Calculated properties

Sc6Pd5 (space group Cmmm)
functional: DFT (r2SCAN)
mean Bader charge (Sc): 1.54 e
mean Bader charge (Pd): -1.85 e

VFe4Ge (space group C2/m)
functional: DFT (r2SCAN)
nearest neighbours (Fe–Fe): 2.47 Å
nearest neighbours (V–Fe): 2.51 Å
nearest neighbours (Fe–Ge): 2.55 Å

MnPd4Au4 (space group I4/mmm)
functional: DFT (r2SCAN)
interband ε2 (0.5 eV): 25
interband ε2 (0.75 eV): 16
interband ε2 (1 eV): 23
interband ε2 (1.25 eV): 23
interband ε2 (1.5 eV): 20
interband ε2 (2 eV): 16

SrUS3 (space group Pnma)
functional: DFT (r2SCAN)
volume: 24.5 Å³ per atom

Pd6CuSn (space group P4/mmm)
functional: DFT (r2SCAN)
formation energy: -0.25 eV per atom

La3CeO6 (space group R-3)
functional: r2SCAN+U
electron density of states mass: 0.44 m_e
effective density of conduction states at 300 K: 7.4e+18 per cm³
distance to the next conduction band of its spin: 0.59 eV
distance to the conduction bottom of the other spin: 0.04 eV
hole density of states mass: 19 m_e
effective density of valence states at 300 K: 2e+21 per cm³

Cu2AgZn6 (space group C2/m)
functional: DFT (r2SCAN)
nearest neighbours (Cu–Zn): 2.51 Å
nearest neighbours (Ag–Zn): 2.74 Å

LaAu2Sn2 (space group I4/mmm)
functional: DFT (r2SCAN)
colour CIELAB (L*): 80
colour CIELAB (a*): 1
colour CIELAB (b*): 0.00
colour CIELAB (C*): 1

MgNbAu2 (space group P4/mmm)
functional: DFT (r2SCAN)
permittivity at 633 nm (ε1): -5.7
permittivity at 633 nm (ε2): 17

Nb3Mn8Al (space group Cm)
functional: DFT (r2SCAN)
electrons per atom (filled shells, Nb 4d): 4.4
band centre from the Fermi level (filled shells, Nb 4d): -2.12 eV
electrons per atom (filled shells, Mn 3d): 5.7
band centre from the Fermi level (filled shells, Mn 3d): -2.81 eV
electrons per atom (filled shells, Al 3p): 2.6
band centre from the Fermi level (filled shells, Al 3p): -3.28 eV

Ra2MnUO6 (space group Fm-3m)
functional: hybrid DFT (HSE06)
sizes of the largest moments within atomic spheres (Mn): 4.25 μB
sizes of the largest moments within atomic spheres (U): 0.15 μB

LaMnRuSi2 (space group I-4m2)
functional: DFT (r2SCAN)
interband ε2 (0.5 eV): 14
interband ε2 (0.75 eV): 19
interband ε2 (1 eV): 29
interband ε2 (1.25 eV): 25
interband ε2 (1.5 eV): 22
interband ε2 (2 eV): 19